rutile TiO2, oxygen–titanium divacancy (Va_O–Va_Ti), charge -1, spin 1/2, about C1 symmetry, nucleus: O with 2 Ti at 1.98 to 2.01 Å, with the most spin / PBEsol on HSE06 geometries (remark: this charge is never the stable one) / isotropic ¹⁷O hyperfine coupling a: -21.2 MHz / axial ¹⁷O hyperfine coupling b (A∥ = a + 2b): -92.0 MHz / quadrupole coupling eQVzz/h of ¹⁷O: -9.71 MHz / net spin on the atom (in its Voronoi cell): 0.647 electrons
Ti_ad on the Se-terminated surface of free-standing monolayer MoSSe (Janus 2H) / r2SCAN+rVV10 (remark: the same atoms are lower as another defect; not checked against measurements) / formation energy when neutral (from hcp Ti): 3.04 eV
gas-phase reaction ZrCp(OEt)3 → ZrCp(OEt)2 + OEt / a collision-limit estimate on r2SCAN-D4//PBE0-D3(BJ) (remark: not checked against measurements) / log10 of an upper bound on the high-pressure rate constant in s⁻¹ (200 °C): -26.5 / log10 of an upper bound on the high-pressure rate constant in s⁻¹ (300 °C): -18.3 / log10 of an upper bound on the high-pressure rate constant in s⁻¹ (400 °C): -12.5
H-transfer step from adsorbed HCOOH to the Ni(111) surface, HCOOH* → HCOO* + H* / harmonic transition-state theory on r2SCAN+rVV10//rev-vdW-DF2 (remark: the same calculation in rev-vdW-DF2 missed its lab check on barriers) / log10 of the forward rate constant in s⁻¹ (200 °C): 10.8 / log10 of the forward rate constant in s⁻¹ (300 °C): 11.2 / log10 of the forward rate constant in s⁻¹ (400 °C): 11.5 / log10 of the backward rate constant in s⁻¹ (300 °C, per site at unit coverages): 2.5 / log10 of the reaction probability per collision from the gas (300 °C): 0.0
reaction HMe-amd* → Me-amd* + H* on Al/Sc-terminated Al3Sc(111), HMe-amd: N,N'-dimethylacetamidine, Me-amd: N,N'-dimethylacetamidinate / harmonic transition-state theory on r2SCAN+rVV10//rev-vdW-DF2 (remark: the same calculation in rev-vdW-DF2 missed its lab check on barriers) / log10 of the forward rate constant in s⁻¹ (200 °C): 6.9 / log10 of the forward rate constant in s⁻¹ (300 °C): 8.2 / log10 of the forward rate constant in s⁻¹ (400 °C): 9.1 / log10 of the backward rate constant in s⁻¹ (300 °C, per site at unit coverages): 1.4 / log10 of the reaction probability per collision from the gas (300 °C): 0.0
gas-phase dissociative ionization e⁻ + VCl3(SMe) → VCl3 + SMe⁺ + 2 e⁻ / PBE0-D3(BJ)//ωB97X-D3(BJ) (remark: not checked against measurements) / thermochemical threshold energy at 0 K: 11.35 eV
AlH3F* → AlH3* + F* on Al/Ir-terminated IrAl(110) / harmonic transition-state theory on optB88-vdW//rev-vdW-DF2 (remark: the same calculation in rev-vdW-DF2 missed its lab check on barriers; a bond is so stretched that an adsorbate may be little more than its pieces) / log10 of the backward rate constant in s⁻¹ (300 °C, per site at unit coverages): 10.7
amorphous In-Ga-Zn-O (In:Ga:Zn = 3:1:1), In atom (bonded to 6 O; 3.40 Å from the defect) at an O vacancy holding one H (charge +1; as H on metal; the missing O was bonded to 2 In, 1 Ga and 1 Zn; nearest metals Ga at 1.9 Å, In at 2.4 Å, In at 2.5 Å, Zn at 2.6 Å and In at 3.4 Å) / HSE06 on r2SCAN geometries (remark: such values missed their lab check, which had only other elements; a learned potential made the glass) / quadrupole coupling C_Q of ¹¹⁵In: -263 MHz